Calculated properties

## P63/mmc AlTi4N3(0001) on P-3m1 Ge2Sb2Te5(0001)
r2SCAN+rVV10 results
minimum distance across the interface d_min: 2.64 angstrom
interfacial dipole: 0.692 eV

## SiC(110) [F-43m]/Ba3W2O9(11-23) [R-3c] interface
r2SCAN+rVV10 with HSE06 band edges results
VBO (SiC − Ba3W2O9): 2.68 eV
CBO (SiC − Ba3W2O9): -0.0227 eV

## amorphous Hf0.5Ta0.5O1.93N0.21/4H-SiC heterojunction
dielectric-dependent PBE0 results
remark: a learned potential made the glass
calculated insulator band gap: 4.91 eV

## bilayer with HfSe2 on top of MgAl2Se4
r2SCAN+rVV10 with HSE06 band edges results
remark: this method failed a lab check: barrier for holes
VBO (MgAl2Se4 − HfSe2): 0.507 eV

## Zr5Ge3 [P63/mcm]
r2SCAN meta-GGA results
minimum coincidence cell area on a diamond(001) substrate for lattice mismatch up to 2%: 158 Å²

## ZrO2(111) [Fm-3m]/MoTe2(0001) [P63/mmc] interface, fit 2
r2SCAN+rVV10 with HSE06 band edges results
VBO (ZrO2 − MoTe2): -2.87 eV
CBO (ZrO2 − MoTe2): 0.918 eV

## Fm-3m NbN(100) on Pnma PbCl2(100)
r2SCAN+rVV10 with HSE06 band edges results
remark: this method failed a lab check: a barrier's change between two metals on one substrate
n-type SBH: 1.27 eV
p-type SBH: 2.98 eV

## CdS(0001)B [P63mc] deposited on CaZn2As2(0001) [P-3m1], fit 2
r2SCAN+rVV10 results
minimum distance across the interface d_min: 2.39 angstrom

## InGaN2(100) [Pmc21] [wurtzite (11-20)] deposited on NaHoS2(10-14) [R-3m]
r2SCAN+rVV10 results
separation work: 1.95 J/m²
minimum distance across the interface d_min: 2.25 angstrom
interfacial dipole: 0.382 eV

## CdTe(100) [F-43m] deposited on Ca2Ge(100) [Pnma]
r2SCAN+rVV10 results
separation work: 1.51 J/m²
minimum distance across the interface d_min: 2.68 angstrom
interfacial dipole: 2.88 eV

## Ta2AlC(0001) [P63/mmc] deposited on Ta4AlC3(0001) [P63/mmc]
r2SCAN+rVV10 results
separation work: 6.44 J/m²
minimum distance across the interface d_min: 3.03 angstrom
ΔΦ (Ta2AlC relative to Ta4AlC3): 0.148 eV

## Pmmn CuTe(001) on Fm-3m MgSe(100)
r2SCAN+rVV10 with HSE06 band edges results
remark: this method failed a lab check: a barrier's change between two metals on one substrate
n-type SBH: 1.83 eV
p-type SBH: 0.705 eV

## LaCuO2(01-12) [R-3m] deposited on InS(010) [Pnnm]
r2SCAN+rVV10 results
separation work: 0.949 J/m²
minimum distance across the interface d_min: 2.14 angstrom
interfacial dipole: -1.93 eV

## PbHfO3/PbZr0.75Hf0.25O3 on SrZr0.75Ti0.25O3(001)
a dielectric-dependent hybrid+SOC results
remark: this method failed a lab check: barrier for electrons
CBO (PbZr0.75Hf0.25O3 − PbHfO3): -0.0279 eV

## AlxGa1−xSb (x = 0.125)/In0.125Al0.3125Ga0.5625Sb, pseudomorphic on GaSb(001)
HSE06+SOC results
CBO (In0.125Al0.3125Ga0.5625Sb − Al0.125Ga0.875Sb): 0.170 eV
VBO (Al0.125Ga0.875Sb − In0.125Al0.3125Ga0.5625Sb): 0.0290 eV
calculated bandgap of Al0.125Ga0.875Sb: 0.716 eV
calculated bandgap of In0.125Al0.3125Ga0.5625Sb: 0.915 eV

## SiTe2(01-11) [P-3m1] deposited on PbSe(100) [Fm-3m], fit 2
r2SCAN+rVV10 results
remark: this method failed a lab check: work of separation
separation work: 0.201 J/m²